Computed values

formula	symmetry	case	theory	remark	result
cubic gallium phosphide	-	interstitial He (He_i) diffusion, path: the lowest for long-range travel, charge 0	r²SCAN	not checked against measurements	minimum eigenvalue of ΔPij = Pij(saddle) − ⟨Pij(ground state)⟩, averaged over orientations, P being the elastic dipole tensor (positive for expansion) -2.5 eV; intermediate principal value of the saddle-point elastic dipole tensor relative to the orientation-averaged ground state (positive = expansive) 3.2 eV; largest eigenvalue of ΔPij = Pij(saddle) − ⟨Pij(ground state)⟩ averaged over orientations (positive for lattice expansion) 3.2 eV
zinc-blende gallium antimonide	#216	Si_Sb defect, charge -1, atom: Sb with 4 Ga at 2.65 to 2.69 Å, 4.3 Å from the defect	PBEsol ΔSCF on r2SCAN geometries	such values missed their lab check, which had only other elements; one k-point can split like atoms by about 0.3 eV	Sb 3d BE shift vs. pristine crystal -0.21 eV
monoclinic ZrO2	P21/c	interstitial C, net spin 0 μB at charge 0 and 1 μB at charge -1, in a metastable form at charge 0	HSE	one charge is never the lowest (negative U); the host also self-traps holes; such energies were too low in their lab check	vertical luminescence energy for valence-band hole capture, initial defect charge -1 2.20 eV; vertical optical ionization energy, hole to the valence band, initial charge state 0 5.14 eV
amorphous multicomponent oxide with In, Ga and Zn cations in a mole ratio of 1:4:1	-	O atom (bonded to 1 In and 2 Ga; 3.70 Å from the defect) at an O vacancy (charge 0; the missing O was bonded to 3 Ga; nearest metals Ga at 1.5 Å, Ga at 1.7 Å, Ga at 2.5 Å, Ga at 3.3 Å and Ga at 3.5 Å)	r²SCAN	not checked against measurements; a learned potential made the glass; with the core hole its sign may differ	initial-state O 1s core-level binding energy shift relative to the O average in the defect-free film 0.46 eV; O 1s BE shift (initial state only, same atom, defective minus pristine) -0.03 eV
clean InAs(110)	-	reaction H2S(g) → SH* + H* (dissociative adsorption; SH goes to the In atom and H to the As atom) at two bonded surface atoms (bare In and bare As), 1.57 nm² cell	r2SCAN+rVV10	-	d(S–In) at the TS (bond formed) 2.59 Å; d(H–As) at the TS (bond formed) 1.69 Å; transition-state interatomic distance of the S–H bond broken in the reaction 1.89 Å; minimum possible magnitude of the imaginary frequency at the saddle point 740 cm-1
the reaction MoOCl4* → MoCl4* + O* on Mo(321) precovered with 10.8 NH per nm²	-	1.11 nm² cell	rev-vdW-DF2	this method missed its lab check on clean surfaces' barriers; the layer rearranges into a higher form than its reference, and a lower one may exist; only an estimate, as no saddle converged	transition-state energy relative to the gas-phase reactant -3.23 eV
Cl-covered monoclinic HfO2(-111), 9.2 Cl atoms/nm²	-	ligand transfer Cl* + Hdmae → dmae* + HCl (dmae = 2-dimethylaminoethoxide), which hands dmae to a top Hf atom (originally bonded to 4 O and 3 Cl), periodic surface cell, 1.31 nm² in area	r2SCAN+rVV10	not checked against measurements; includes the strain of a crowded layer	initial-state adsorption energy E_ads (negative values indicate binding) -0.75 eV
hydroxylated anatase TiO2(001) with 4.7 terminal OH/nm²	-	reaction OH* + phenol → OPh* + H2O (surface group's replacement), slab model with a 1.28 nm² lateral cell	transition-state theory on HSE06-D3(BJ)//r2SCAN+rVV10	not checked against measurements	common logarithm of the barrier-crossing frequency per free site, in s⁻¹, from the gas at 1 Torr and 200 °C 2.7; common logarithm of the barrier-crossing frequency per free site, in s⁻¹, from the gas at 1 Torr and 300 °C 2.3; common logarithm of the barrier-crossing frequency per free site, in s⁻¹, from the gas at 1 Torr and 400 °C 2.0; log₁₀ of the first-order rate constant for reaction from the adsorbed state, in s⁻¹, at 100 °C 3.0; log₁₀ of the first-order rate constant for reaction from the adsorbed state, in s⁻¹, at 200 °C 5.0; log₁₀ of the first-order rate constant for reaction from the adsorbed state, in s⁻¹, at 300 °C 6.3
gaseous SbH2(NEt2)	-	name: (diethylamido)dihydridoantimony	PBE0-D3(BJ)//ωB97X-D3(BJ)	not checked against measurements; the ion is at best metastable	adiabatic IE 7.22 eV; adiabatic electron affinity (AEA) -0.15 eV; vertical detachment energy of the anion 1.10 eV
gaseous La(OAc)2	-	name: bis(acetato)lanthanum	ωB97M-V//ωB97X-D3(BJ)	not checked against measurements	adiabatic electron affinity (AEA) 0.38 eV
zinc-blende aluminum phosphide	#216	Mg_i defect, q = +2, no scattering by free electrons or holes	PBEsol (partly with r2SCAN force constants) + T-matrix and Boltzmann transport	the same calculation in r2SCAN missed its lab check on dopants that give free carriers; the defect's scattering is probably a little low	defect concentration for a 10% reduction in lattice thermal conductivity at room temperature 1.5e+19 cm^-3; defect concentration for a 50% reduction in lattice thermal conductivity at room temperature 2.5e+20 cm^-3
gas-phase ligand exchange Ti(CH3)2Cp2 + SiH3N(CH3)2 → Ti(N(CH3)2)(CH3)Cp2 + SiH3CH3	-	-	PBE0-D3(BJ)//ωB97X-D3(BJ)	not checked against measurements	enthalpy of the singlet transition state relative to the separated reactants at 298 K 154.4 kJ mol⁻¹
2H-aluminum nitride	-	Li_Al–S_N, charge +1, spin 1, about Cs symmetry, nucleus: N with 4 Al at 1.88 to 1.90 Å, 2.91 Å from the atom with the most spin, mean of 2 alike	HSE	-	smallest-magnitude principal value of the ¹⁴N hyperfine tensor 0.20 MHz; ¹⁴N A-tensor eigenvalue of intermediate magnitude 0.21 MHz; A(¹⁴N) principal value (largest in magnitude) 3.88 MHz; core-polarization contribution to the ¹⁴N isotropic hyperfine coupling constant -1.12 MHz
Mo substituting for W at the (103)[010] symmetric tilt grain boundary in C11b WSi2	-	one solute atom per 1.00 nm²	r²SCAN	not checked against measurements	Rice-Wang change in work of separation per solute atom, solute at its most stable site on either fracture surface (negative if embrittling) -0.19 eV; change in work of separation per area, solute in the most favourable surface site on either side of the fracture -0.03 J/m^2; energy to transfer the solute from a substitutional site in bulk WSi2 to its most stable site on either fracture surface -0.22 eV
(2×2) adatom and rest-atom reconstruction of bare Si(111)	-	intact adsorbed EtSH, surface coverage 0.65 nm⁻²	r2SCAN on r2SCAN+rVV10 geometries	the real surface's full reconstruction is left out; at best metastable, as a reacted form is lower	vacuum level with the adsorbate relative to that of the adsorbate-free surface -0.93 eV
Mg3CdTe4	P-43m	C on Mg's site, an ordered alloy	r2SCAN+rVV10	-	unpaired electron number in the q = +2 state 0.0; unpaired electron number in the q = +1 state 1; unpaired electron number in the q = 0 state 0.0; unpaired electron number in the q = -1 state 1; unpaired electron number in the q = -2 state 0.0; unpaired electron number in the q = -3 state 1
low quartz (silica)	-	F_O–Hf_Si, total magnetic moment 1 μB for q = 0 and 0 μB for q = -1, metastable configuration at q = 0	HSE06 + one-dimensional multiphonon theory	one charge is never the lowest (negative U); it has rearranged away from the named sites; one vibration describes it poorly; depends on where the coupling is taken; such values missed their lab check badly, and real capture can be far faster	direct multiphonon electron capture cross-section at room temperature, charge state 0 1.5e-14 cm²; direct multiphonon electron capture cross-section at 150 K, charge state 0 2.1e-14 cm²; direct multiphonon electron capture cross-section at 450 K, charge state 0 1.2e-14 cm²; electron capture coefficient Cn at room temperature by direct multiphonon capture, initial charge state 0 2.5e-07 cm³/s; Eσ for electron capture near 300 K, initial charge state q = 0 -0.01 eV
aniline adsorbed on β-Si3N4(0001) with 6.0 Cl and 6.0 NH per nm²	-	molecularly adsorbed at 0.67 per nm²	rev-vdW-DF2//r2SCAN+rVV10	not checked against measurements	adsorption energy E_ads (negative = exothermic) -0.37 eV
N2H4* → NH2NH* + H* on Ru(0001) precovered with 1.3 dmpd nm⁻²	-	1.59 nm² cell, dmpd: 2,4-dimethylpentadienyl	rev-vdW-DF2	this method missed its lab check on clean surfaces' barriers; any barrier to entering the layer is left out	transition-state energy relative to the gas-phase reactant -0.61 eV
polar orthorhombic (Pca21) ZrO2 with Ga on 6.25% of the cation sites and compensating vacancies on 1.56% of the O sites	-	(001) film at 0% biaxial strain, one quasi-random Zr30Ga2O63 cell, lowest unconstrained path found for polarization reversal in 32 formula units	r2SCAN+rVV10	-	volume per cation site (TS) 33.81 Å³; theoretical energy gap (at the transition state) 4.00 eV
elementary step SiCl4* → SiCl3* + Cl* on NiSi(111) (Ni/Si termination) precovered with 1.9 ethylcyclopentadienyl (EtCp) per nm²	-	slab area 1.54 × 10⁻¹⁴ cm² per cell	optB88-vdW//rev-vdW-DF2	the same calculation in rev-vdW-DF2 missed its lab check on clean surfaces' barriers; the clean surface's cell may differ in width	transition-state energy relative to that on the clean surface, both referenced to the gas phase -0.11 eV
non-crystalline InGaZnO4	-	reaction In-O + NH3 → In-NH2 + H-O of one molecule with one In-O bond, at one 2.12 Å bond picked for a low transition state, with the attacked In bonded to 6 O, and the leaving O to 1 Zn and 2 In at angles of 116° and 138° to the bond, at the transition state	r2SCAN+rVV10	a learned potential made the glass; other bonds change too	Bader effective charge of the In being attacked 1.92 e; Bader effective charge of the departing O atom -1.31 e; q_Bader(N of the molecule) -1.39 e; QTAIM charge of the transferred H atom 0.60 e
amorphous multicomponent oxide with In, Ga and Zn cations in a mole ratio of 3:1:2	-	O atom (bonded to 2 In and 2 Zn; 2.83 Å from the defect) at two interstitial H from a split H2 (charge 0; as one H on metal and a hydroxyl; the metals nearest to either H are Zn at 1.6 Å, Zn at 1.9 Å, Ga at 2.3 Å, Zn at 2.5 Å and In at 2.7 Å)	HSE06 on r2SCAN geometries	such values missed their lab check; a learned potential made the glass; includes a lasting rearrangement of the glass; the sign means little, as η is near 1	nuclear quadrupole coupling constant C_Q of ¹⁷O -1.19 MHz
Zn(C2H5)* + WOF4* → Zn(C2H5)F* + WOF3* on W(110)	-	-	harmonic transition-state theory on optB88-vdW//rev-vdW-DF2	the same calculation in rev-vdW-DF2 missed its lab check on barriers; a lower path, on which other bonds change too, may exist; only an estimate, as no saddle converged	log10 of the forward reaction rate per site in s⁻¹ at unit coverages and 200 °C 1.0; log10 of the forward reaction rate per site in s⁻¹ at unit coverages and 300 °C 3.1; log10 of the forward reaction rate per site in s⁻¹ at unit coverages and 400 °C 4.6